DFT results

Crystal & Symmetry & Theory & Remark & net magnetic moment μ [Bohr magnetons per atom] \\
\hline
Fe$_4$Ru$_3$Ga & R$\bar{3}$m, #166 & DFT (r2SCAN) & - & 1.67 \\
Y$_9$C & Cmcm, #63 & DFT (r2SCAN) & - & 0.23 \\
Ga$_2$TaO$_5$ & P2$_1$/c, #14 & DFT (r2SCAN) & - & 0.00 \\
BaY$_3$InSi$_2$ & Pmmn, #59 & DFT (r2SCAN) & - & 0.00 \\
Cu$_4$VO$_4$ & P2$_1$/c, #14 & r²SCAN+U & the magnetic order is undecided & 0.11 \\
PtTi$_3$O$_8$ & Pmmm, #47 & hybrid DFT (HSE06) & - & 0.00 \\
Zn$_3$SnO$_5$ & Pmma, #51 & r²SCAN+rVV10 & - & 0.00 \\
ordered GaAs$_{0.8}$P$_{0.2}$ & R3m, #160 & r²SCAN+rVV10 & - & 0.00 \\
Fe$_2$HfO$_5$ & P$\bar{1}$, #2 & r²SCAN+U & - & 0.00 \\
SrCuAsF$_7$ & P2$_1$/m, #11 & DFT (r2SCAN) & - & 0.00 \\
NbCo$_2$As$_3$ & Pmn2$_1$, #31 & r²SCAN+rVV10 & the magnetic order is undecided & 0.09 \\
LuAg3Br6 & P21/c & r²SCAN+rVV10 & - & 0.00 \\
Cu$_2$NbO$_3$ & P2$_1$/m, #11 & DFT (r2SCAN) & - & 0.00 \\
Er2MoO5 & C2/m & DFT (r2SCAN) & 4f moments left out & 0.00 \\
NaLiS & P4/nmm, #129 & r²SCAN+rVV10 & - & 0.00 \\
Bi$_2$FeO$_5$ & Cmc2$_1$, #36 & r²SCAN+U+rVV10 & - & 0.00 \\
GdAlO$_2$ & P4/mmm, #123 & DFT (r2SCAN) & the magnetic order is undecided & 1.04 \\
dolomite CaMg(CO3)2 & R-3 & DFT (r2SCAN) & - & 0.00 \\
MoTe & P$\bar{1}$, #2 & r²SCAN+rVV10 & - & 0.00 \\
Mn$_2$TiSi & Fm$\bar{3}$m, #225 & DFT (r2SCAN) & - & 0.50 \\
Mn$_2$CoSi$_3$ & P3, #143 & DFT (r2SCAN) & the magnetic order is undecided & 0.68 \\
Ta$_2$Ru$_3$ & P$\bar{1}$, #2 & DFT (r2SCAN) & - & 0.00 \\
LaHfSbO6 & P-1 & r²SCAN+rVV10 & - & 0.00 \\
Sr3AuPO2 & Pmm2 & DFT (r2SCAN) & the magnetic order is undecided & 0.01 \\